We ran PBEsol on the ledge along [1̄11] on the (211)-oriented surface of Mo (#229) (Mo atom coordinated by 8 atoms within 3.25 Å, non-reconstructed (312) vicinal with single-height steps separating terraces of width 6.6 Å) and found that its outward displacement from the bulk site (normal to the vicinal surface) is -0.19 Å, its mean change in its bond lengths from the bulk is -2.9 % and its centre of its occupied d states (relative to the Fermi level) is -2.18 eV.

When the (311) surface of TiN (#225) (relaxed 1×1 slab with N and Ti terminations, thickness 15.3 Å, interlayer spacing at the cut 0.64 Å, N-terminated side, Ti at a depth of 1.55 Å from the outermost atom) is calculated with r2SCAN (remark: r2SCAN probably overstates the clean faces' magnetism), the outward displacement from the bulk site is 0.17 Å, the lateral displacement from the bulk site is 0.03 Å, the Bader charge is 1.96 e, the shortest Ti-N distance is 1.93 Å and the atomic magnetic moment is 0.00 μB.